RPBE ΔSCF on r²SCAN+rVV10 geometries gives a Cl atom (bonded to Nb, and to 2 Ru of the surface; one of 2 alike) of intact adsorbed NbCl5 on bare Ru(0001) (coverage 0.99 per nm²) (remark: not checked against measurements) a ΔEB(Cl 2p3/2) + Φ(adsorbate-free surface), relative to the average over 5 Cl bonded to Nb in gaseous NbCl5 of -1.97 eV.